DFT-PBEsol gives V2CuCS2 (space group P3m1) a cell volume per atom of 12.3 Å³/atom.
DFT (LDA) predicts that V2MoTe6 (space group C2/m) (-0.75% uniaxial strain along [010]) has a cell volume per atom of 23.8 Å³/atom.
DFT-r2SCAN gives BeAg2I4 (space group I-42m) a cell volume per atom of 35.4 Å³/atom.
HISS gives Cd5STe4 (space group I-4) a cell volume per atom of 32.6 Å³/atom.